First-principles data

Compound  Symmetry  Case  Theory  Result
Ni (nickel)  -  (001) facet, 15.8 Å thick layer  WC  density of states at the Fermi level 1.790 states/eV per atom; spin polarisation near the Fermi level -81.45 %; largest spin moment on one atom 0.762 μB
Ag3Li(0001) surface  P63/mmc  11.7 Å thick layer  PBE  density of states at the Fermi level 0.374 states/eV per atom
Se4TiZr  P2/m  -  LDA  density of states at the Fermi level 0.233 states/eV per atom
B2 MgSc  -  -  LDA  density of states at the Fermi level 1.333 states/eV per atom; mean Fermi velocity 3.052 10⁵ m/s